{"formula": "Ta2NbIn", "sg": "P4/mmm", "xc": "LDA", "remark": "doubtful", "average electron speed at the Fermi level [10⁵ m/s]": 3.386}
{"formula": "In2CuAu", "sg": "#38", "xc": "r²SCAN", "remark": "doubtful", "average electron speed at the Fermi level [10⁵ m/s]": 10.69}
{"formula": "SrZnAg", "sg": "#187", "case": "at the lattice parameters of SrAuAg", "xc": "mBEEF", "remark": "doubtful", "average electron speed at the Fermi level [10⁵ m/s]": 5.880}
{"formula": "Ca2AgSn", "sg": "#123", "xc": "r²SCAN", "remark": "doubtful", "average electron speed at the Fermi level [10⁵ m/s]": 7.399}
{"formula": "MgCd2Sn", "sg": "P4/mmm", "xc": "LAK", "remark": "doubtful", "average electron speed at the Fermi level [10⁵ m/s]": 11.51}
{"formula": "Ni2AuIn", "sg": "P4/mmm", "xc": "vdW-DF3-opt2", "remark": "doubtful", "average electron speed at the Fermi level [10⁵ m/s]": 3.989}
{"formula": "ZnMg", "sg": "#166", "xc": "LDA", "remark": "doubtful", "average electron speed at the Fermi level [10⁵ m/s]": 9.088}
{"formula": "Ca2PdRh", "sg": "#225", "case": "at the lattice parameters of Ca2PdAu", "xc": "HSE06", "remark": "doubtful", "average electron speed at the Fermi level [10⁵ m/s]": 8.235}
{"formula": "TaNbPd2", "sg": "#123", "xc": "HSE06", "remark": "doubtful", "average electron speed at the Fermi level [10⁵ m/s]": 5.342}
{"formula": "BaCa", "sg": "#164", "xc": "HSE03+SOC", "remark": "doubtful", "average electron speed at the Fermi level [10⁵ m/s]": 2.685}
{"formula": "Zr3Mg", "sg": "#47", "case": "at the lattice parameters of Zr3Zn", "xc": "r²SCAN-L", "remark": "doubtful", "average electron speed at the Fermi level [10⁵ m/s]": 2.859}
{"formula": "SrLa2Ag", "sg": "#99", "xc": "SG4", "remark": "doubtful", "average electron speed at the Fermi level [10⁵ m/s]": 2.463}
{"formula": "LuCoC2", "sg": "#38", "case": "+0.75% [001]/[010] shear strain", "xc": "r²SCAN", "remark": "doubtful", "average electron speed at the Fermi level [10⁵ m/s]": 2.514}
{"formula": "SrZrAu2", "sg": "#123", "case": "at the lattice parameters of SrZrPd2", "xc": "HSE06", "remark": "doubtful", "average electron speed at the Fermi level [10⁵ m/s]": 4.488}
{"formula": "Mg3Ca", "sg": "#221", "case": "at the lattice parameters of Mg3Y", "xc": "r²SCAN", "remark": "doubtful", "average electron speed at the Fermi level [10⁵ m/s]": 7.778}
{"formula": "AgIn", "sg": "P4/nmm", "xc": "WC", "remark": "doubtful", "average electron speed at the Fermi level [10⁵ m/s]": 10.36}